Calculated properties

We ran the study of adsorption in HSE06+D4 (starting from r2SCAN+rVV10's structures) on a (010)-oriented Ag₂HgGeTeS₃ surface in Cm and found that its ΔE_H* (HSE06+D4) is 0.65 eV.
We ran derived from HSE06, and from the study of self-trapping (r2SCAN, with the carrier's self-interaction removed), with any spin-orbit correction on lithium magnesium germanate in Pc and found that its computed energy gap, corrected for any spin-orbit coupling, minus the depth of the self-trapped hole (STH) state measured from the VBM is 3.58 eV.
We ran DFT-HSE06 on MgBeSn₂P₄ in I4̄ and found that its computed Eg (direct) is 1.94 eV and its bandgap calculated with spin–orbit coupling (SOC) is 1.84 eV.
We ran optB86b-vdW on (NO₂)₈BiSb₇F₄₈ in Immm and found that its computed Eg is 3.17 eV.